| compound | case | functional | upward displacement of the Ga atom at 8.36 fs [Å] | upward displacement of the Ga atom at 17.52 fs [Å] | upward displacement of the Ga atom at 26.14 fs [Å] | upward displacement of the Ga atom at 37.35 fs [Å] | upward displacement of the Ga atom at 49.13 fs [Å] | upward displacement of the Ga atom at 59.23 fs [Å] |
|---|---|---|---|---|---|---|---|---|
| GaN(0001) at an F coverage of 3/4 relative to the outermost Ga atoms | recoil ejection of Ga from the surface, kick along the outward normal to Ga, 3 Ga-N and 2 Ga-F bonds to the surface, 1.78 Å below the highest atom, 1.05 nm² cell at 0 K, one trajectory at 15.05 eV recoil | r2SCAN molecular dynamics | 0.53 | 1.07 | 1.51 | 2.05 | 2.59 | 3.03 |